According to PBEsol on r2SCAN geometries, the point defect In(Si) in molybdenum disilicide (I4/mmm) (rich limits set by the pure elements or spontaneous vacancies, ignoring other compounds) (remark: not checked against measurements; may not be converged with the cell's size) has a defect formation energy of dissolved In, Mo-rich chemical potentials, bulk In reference of 1.46 eV and a defect formation energy of dissolved In, Si-rich chemical potentials, bulk In reference of 2.36 eV. At the r2SCAN meta-GGA level, the point defect Fe(Si) in 3C-silicon carbide (net spin 2 μB at charge +2 and 1 μB at charge +1) (remark: the spin is unsure; one charge would lose its carrier to a band; such barriers missed their lab check, and real ones can be far lower) shows a classical activation energy for hole capture at charge +1, from the CC diagram of 0.05 eV and a Marcus barrier for valence-band hole capture by the +1 charge state of 0.05 eV.